At the HSE06 level, ordered Ga0.25Al0.75As0.25Sb0.75 (space group #160) (-1.5% uniaxial strain along [1-100]) shows a calculated smallest direct gap of 0.832 eV.
At the vdW-DF3-opt1 level, Ba3SrHf4O12 (space group Amm2) (+1.2% biaxial strain in the (001) plane) shows a calculated smallest direct gap of 3.772 eV.
At the DD-RSH-CAM level, rhombohedral AlBiO3 shows a calculated smallest direct gap of 4.707 eV.
At the GW (G0W0@r2SCAN) level, Cs2O2Zn (space group #72) shows a calculated smallest direct gap of 3.615 eV.